Calculated properties

r²SCAN ΔSCF on r²SCAN+rVV10 geometries gives a C atom (bonded to 3 H and Si, and to Hf of the surface) of intact adsorbed SiMe3(NHSiMe3) on HfO2(001) (monoclinic, clean surface) (adsorbate coverage of 0.95 per nm²) (remark: not checked against measurements; the surface is metastable, as it has a lower form; at best metastable, as a reacted form is lower; a bond of the surface opens) a core-level C 1s binding-energy shift (relative to C bonded to 3 H and Si in gaseous SiMe3(NHSiMe3)) of 0.96 eV, an initial-state part of the C 1s shift (relative to C bonded to 3 H and Si in gaseous SiMe3(NHSiMe3)) of 2.37 eV and a final-state (screening) part of the C 1s shift (relative to C bonded to 3 H and Si in gaseous SiMe3(NHSiMe3)) of -1.41 eV.
HSE06 ΔSCF on r²SCAN+rVV10 geometries gives a C atom (in C4H10InO3; bonded to 2 H, C and In) of the adsorbed product of the step O-InEt2* + O3 → O-InEt(OOOEt)* (earlier: InEt3 binds at O-H and loses Et as C2H6) on α-cristobalite SiO2(101) with 4.9 single silanols per nm² (coverage 0.61 per nm²) (remark: not checked against measurements; the product may have lower forms) a core-level C 1s binding-energy shift (relative to C bonded to 2 H, C and In in gaseous InEt3) of 0.72 eV.
HSE06 ΔSCF on r²SCAN+rVV10 geometries gives a C atom (bonded to 3 F and C; one of 2 alike) of intact adsorbed hexafluoroacetylacetone (enol) on amorphous Al2O3 with a surface OH density of 7.2 nm⁻² (adsorbate coverage of 0.90 per nm²) (remark: not checked against measurements; one small patch, and a learned potential made the glass; the surface is metastable, as it has a lower form; less sure, as electrons probably drifted into a level that the hole pulls down) a C 1s binding energy shift referenced to gas-phase 1,1,1,5,5,5-hexafluoro-2,4-pentanedione (C bonded to 3 F and C), mean over 2 such atoms of -0.92 eV.
PBEsol ΔSCF on r²SCAN geometries gives the Y_Zr–C_O pair in monoclinic zirconium dioxide (charge -1, on the O site with 4 Zr at 2.15 to 2.27 Å, atom: C with 1 O at 1.57 Å, 3 Zr at 2.09 to 2.32 Å and 1 Y at 2.44 Å, part of the defect) (remark: such values missed their lab check; less sure, as charge may have moved towards the hole) a ΔEB(C 1s) relative to C_i (q = +4) of -8.80 eV.
RPBE ΔSCF on r²SCAN+rVV10 geometries predicts that a C atom (bonded to 2 H, N and C; C-N 1.46 Å, C-C 1.53 Å; one of 2 alike) of intact adsorbed Hf(NEt2)4 on clean Mo(110) (adsorbate coverage of 0.65 per nm²) (remark: not checked against measurements; the hole is probably overscreened in this small cell; a charge-transfer final state, so the main line may lie higher) has a core-level C 1s binding-energy shift (relative to C bonded to 2 H, N and C in gaseous Hf(NEt2)4, a mean over 8 such atoms, after adding the adsorbate-free surface's work function) of 0.03 eV.
PBEsol ΔSCF on r²SCAN+rVV10 geometries gives a C atom (bonded to 3 H and C; 3.5 Å above the adsorbate-free surface's top heavy atom; one of 3 alike) of intact adsorbed Si(OEt)4 on bare β-Si3N4(0001) (coverage 0.67 per nm²) (remark: not checked against measurements; the surface is metastable, as it has a lower form; partly dissociated, with a bond stretched by over 18%) a C 1s XPS binding-energy shift relative to C bonded to 3 H and C in gaseous TEOS of 0.36 eV.